DFT results

## rocksalt columbium carbide
phonons alone in r2SCAN, at 300 K results
mean free path of conduction electrons at 300 K with the r2SCAN meta-GGA: 3.2 nm